Simulation summary

r2SCAN+rVV10 gives antipolar orthorhombic (Pbca) Hf0.5Zr0.5O2 doped with 6.25 cat.% Er, charge-compensated by oxygen vacancies on 1.56% of the O sites (film constrained in plane to the (001) net of the polar phase, biaxially strained by -2%, own lowest-energy orientation, alloy modeled by one Hf15Zr15Er2O63 SQS) (remark: not checked against measurements) a pseudocubic lattice parameter, shortest axis of 4.953 angstrom, a second-longest pseudocubic lattice parameter of 5.155 angstrom and a largest of the three pseudocubic cell lengths of 5.261 angstrom. DFT (PBEsol) gives Ba-doped monoclinic Hf0.5Zr0.5O2 (P21/c) with Ba on 6.25% of cation sites and charge-compensating vacancies on 3.12% of O sites (film constrained in plane to the (001) net of the polar phase, biaxially strained by 0%, own lowest-energy orientation, alloy modeled by one Hf15Zr15Ba2O62 SQS) (remark: not checked against measurements) a pseudocubic lattice parameter, shortest axis of 5.033 angstrom, a second-longest pseudocubic lattice parameter of 5.286 angstrom and a largest of the three pseudocubic cell lengths of 5.291 angstrom.